DFT-HSE06 predicts that Va(Si)-C(Si) in c-Si (charge +1, spin 1/2, about C3v symmetry, nucleus: Si with 4 Si at 2.35 to 2.36 Å, 5.55 Å from the atom with the most spin, mean of 3 alike) (remark: sensitive to the k-mesh; the isotropic part lacks core polarization) has a ²⁹Si isotropic hyperfine coupling constant of -6.43 MHz and an anisotropic HF interaction constant b for ²⁹Si (defined by A∥ = a + 2b) of -1.91 MHz.